Simulation summary

lanthanum iridium cobalt oxide LaIrCoO₆ (P312), neutral interstitial hydrogen atom, 27 atoms per supercell by r2SCAN (remark: doubtful: the average over energy may be far from the value at the Fermi level itself, and can even change the other way) → electronic density of states near the Fermi level (within about 0.4 eV) 0.300 states/eV per atom
K₃ReC₄N₄O₂ (P1̄), neutral oxygen vacancy, 28 atoms per supercell by r2SCAN+rVV10 (remark: doubtful: the result may have an error that comes from the set-up or the analysis) → maximum site-projected spin moment 0.441 μB
Ta₃Mn intermetallic (P4/mmm), (110) surface plane, 8.8 Å thick by r2SCAN → workfunction 4.66 eV
ordered Cd₀.₇₅Zn₀.₂₅Se₀.₅Te₀.₅ (Pmm2), neutral cadmium-on-zinc antisite, 32-atom supercell, elemental reference states by r2SCAN+SOC (remark: doubtful: it includes the strain energy of another functional's geometry) → defect formation energy -0.04 eV
KPF6 (R-3) by HSE06 (remark: doubtful) → calculated maximum bandgap in the neighbourhood of the Fermi energy 9.742 eV, calculated occupied-unoccupied gap 9.742 eV
barium indium germanide Ba₃In₂Ge₄ (C2/m) by r2SCAN+SOC → cell volume per atom 29.3 Å3/atom
L12 NbIr₃, cobalt substituting for iridium, 4.17% Co doping by MS-B86bl → electronic density of states near the Fermi level (within about 0.4 eV) 0.439 states/eV per atom
ZrTiZnGa (I-4m2), (100) surface, 8.3 Å film by r2SCAN+D3(BJ)-ATM → electronic density of states near the Fermi level (within about 0.2 eV) 0.978 states/eV per atom
scandium vanadium boride ScV₂B₆ (P6/mmm), zirconium substituting for vanadium, 1 of 12 replaced by r2SCAN → substitutional energy -0.34 eV
1T-tantalum carbosulfide, 2D slab, 3-layer stack by HSE06+D3(BJ) (remark: doubtful) → workfunction 5.57 eV
ordered Cd₀.₇₅Hg₀.₂₅Se₀.₅Te₀.₅ (Amm2), indium substituting for cadmium (site 1 of 2), 16.7% In doping by mBJ → calculated maximum bandgap in the neighbourhood of the Fermi energy 0.643 eV, calculated occupied-unoccupied gap 0.000 eV
D019 Ti₃Sn, gallium substituting for tin, 1 of 6 replaced by r2SCAN → unit cell dimension a 5.856 Å, unit-cell parameter c 4.730 Å, average distance from the dopant site to its 12 nearest neighbors 2.869 Å, volume change per atom -1.510 %
magnesium molybdenum nitride MgMoN₂ (P6₃/mmc), gallium substituting for molybdenum, 25% Ga doping by r2SCAN (remark: doubtful: the cells may differ in a second way, such as a distortion that only some of them made, so their differences needn't come from the stated change) → unit cell dimension a 2.924 Å, unit-cell parameter c 10.51 Å, average distance from the dopant site to its 6 nearest neighbors 2.084 Å, volume change per atom 0.499 %
MgTiZn2, (110) film, about 9 Å thick, with Cd for the outermost Mg by r2SCAN → electronic density of states near the Fermi level (within about 0.2 eV) 0.613 states/eV per atom
Ag₂InSe₂S (Cc), (010) surface plane, 12.5 Å thick by PBEsol → workfunction 5.64 eV
BiGaO₂S (P4mm), tellurium substituting for sulfur, 1 of 6 replaced by SevenNet-0 (machine-learned potential) → substitutional energy 1.57 eV
zirconium titanium nickel silicide Zr₃Ti₄NiSi₈ (Pm) by r2SCAN → electronic density of states near the Fermi level (within about 0.4 eV) 0.445 states/eV per atom
A15 Mo₃Sn, gallium substituting for molybdenum, 1 of 24 replaced by PBEsol → electronic density of states near the Fermi level (within about 0.4 eV) 0.590 states/eV per atom
Heusler ScNi₂In, niobium substituting for scandium, 12.5% Nb doping by r2SCAN+rVV10 → electronic density of states near the Fermi level (within about 0.4 eV) 0.655 states/eV per atom
LaPb (I41/amd), (001) surface, 5.5 Å film by HSE12 (remark: doubtful) → workfunction 2.65 eV
YTaN₂O (Pmc2₁), (010) surface plane, 18.4 Å thick by r2SCAN → EA 2.65 eV
Ti₂Ru₃Ga intermetallic (P3̄m1) by r2SCAN+SOC → electronic density of states near the Fermi level (within about 0.4 eV) 0.551 states/eV per atom
Cu₁₁Al intermetallic (P6̄2m), gold substituting for copper (site 4 of 4), 1 of 33 replaced by r2SCAN (remark: doubtful) → electronic density of states near the Fermi level (within about 0.4 eV) 0.264 states/eV per atom
ordered W₀.₅Mo₀.₅S₀.₅Te₀.₅Se (Cm) by r2SCAN+D3(BJ) → formation energy -0.63 eV/atom
Pb₃SnTeSSe₂ (C2/m) by r2SCAN → formation energy -0.54 eV/atom
ScIrCoGa (F-43m), (110) surface, 12.9 Å film by PBEsol → electronic density of states near the Fermi level (within about 0.2 eV) 0.573 states/eV per atom
Ag₂GeSSe₂ (Cmc2₁), (100) surface plane, 12.1 Å thick by r2SCAN+D3(BJ)-ATM → surface energy σ 0.23 J/m^2
Sc₂AuAg₃ intermetallic (P4mm), magnesium substituting for scandium (next to 9 Ag and 1 Au), 1 of 8 replaced by r2SCAN → substitutional energy 0.75 eV
HfRh₂Ga intermetallic (I4/mmm), platinum substituting for rhodium, 1 of 16 replaced by PET-OMat-S (machine-learned potential) → substitutional energy 0.01 eV
palladium silicide Pd₈Si (I4/mmm) by PBEsol → formation energy -0.22 eV/atom
CoPtNi₄ intermetallic (Cmmm) by HSE06 (remark: doubtful: the cell isn't fully relaxed) → magnetic moment per atom 1.01 μ_B/atom
KAuO2 (Cmcm), (100) surface, 10.8 Å film by HSE06 → calculated minimum direct band gap 3.118 eV